{"formula": "cubic platinum dialuminide", "sg": "Fm-3m", "case": "I hopping between interstitial positions, at rest I takes a site of Pt and pushes that atom out", "xc": "r2SCAN+rVV10 + harmonic transition-state theory on rescaled r2SCAN geometries and vibrations", "remark": "not checked against measurements; the lowest interstitial has a host atom off its site, which may take a high barrier to reach; in the undisturbed crystal it would dissolve less, bind to vacancies much more strongly and perhaps move faster", "log10 diffusivity (m²/s, T = 100 °C)": -41.2, "log10 diffusivity (m²/s, T = 400 °C)": -25.6, "log10 diffusivity (m²/s, T = 800 °C)": -18.5, "effective activation energy of diffusivity, −k_B d(ln D)/d(1/T), at 400 °C [eV]": 2.59, "common logarithm of the diffusion frequency factor D₀ in m²/s at 400 °C": -6.3}
{"formula": "orthorhombic iridium monosilicide", "sg": "Pnma", "case": "S hopping between interstitial positions, on the way S takes a site of Si and pushes that atom out, in the slowest direction, along [010]", "xc": "r2SCAN+rVV10 + harmonic transition-state theory on rescaled r2SCAN geometries and vibrations", "remark": "not checked against measurements; one saddle of the network is mostly a move of host atoms, with an assumed prefactor; most of the impurity would be trapped at vacancies, so a measured diffusivity would be lower", "log10 diffusivity (m²/s, T = 100 °C)": -31.2, "log10 diffusivity (m²/s, T = 400 °C)": -20.2, "log10 diffusivity (m²/s, T = 800 °C)": -15.1, "effective activation energy of diffusivity, −k_B d(ln D)/d(1/T), at 400 °C [eV]": 1.83, "common logarithm of the diffusion frequency factor D₀ in m²/s at 400 °C": -6.5}